Computed values

TaNbS2Se2 (P3m1, no. 156), point defect As_S (next to 3 Nb), 25% As by PBE+D3(BJ) → density of states within about 0.4 eV of the Fermi level 0.748 states/eV per atom
SbPbBiO6 (P312, no. 149), neutral point defect Sb_i, 27-atom cell by rSCAN (remark: doubtful) → net spin moment of the cell 0.000 μB, largest spin moment on one atom 0.000 μB
Sn2S3Se (Imm2), (110) surface, 10.5 Å film by PBEsol → mean distance to the nearest neighbour 2.547 Å, distance between the film's outermost nuclei 8.613 Å, shortest distance between two atoms 2.475 Å
(100)-oriented ordered Si0.5Ge0.5O2 surface (P-421m, no. 113), 8.7 Å film by PBE → mean distance to the nearest neighbour 1.780 Å, distance between the film's outermost nuclei 8.459 Å, shortest distance between two atoms 1.715 Å
(11-20)-oriented NiAs-type NiSb surface, 3.9 Å film by PBEsol → surface energy 0.93 J/m2
YScTa2O8 (P2, no. 3) by PBEsol → energy of mixing from ScTaO4 and YTaO4 in the P2/c structure 21.51 meV/atom
(10-10)-oriented Fe2P-type Pt2Ge surface, 17.6 Å film by PBEsol → mean distance to the nearest neighbour 2.480 Å, distance between the film's outermost nuclei 15.82 Å, shortest distance between two atoms 2.365 Å
(100)-oriented ordered Mg0.8Zn0.2O surface (C2/m, no. 12), 4.3 Å film by PBEsol → mean distance to the nearest neighbour 1.860 Å, distance between the film's outermost nuclei 3.355 Å, shortest distance between two atoms 1.812 Å
CoWP (Pnma), (001) surface, 13.4 Å film by PBE → density of states within about 0.2 eV of the Fermi level 0.671 states/eV per atom
GeSe2 (P-3m1, no. 164) by rev-vdW-DF2 → energy of formation -0.13 eV/atom; vs experimental value: GeSe2 (phase not stated): formation enthalpy = -93.2 kJ/mol (single crystal, 298.15 K, mean of two discrepant calorimetric methods, uncertainty 12 kJ/mol, fluorine combustion)
CaPbMo2O8 (I-4, no. 82), neutral point defect Ca_Mo (site 2 of 2), 24-atom cell, from the pure elements by r2SCAN → defect formation energy 4.68 eV
(110)-oriented beta1-NiZn surface (P4/mmm, no. 123), 7.5 Å film by PBE (remark: doubtful: it includes the strain energy of another functional's geometry) → surface energy 1.59 J/m2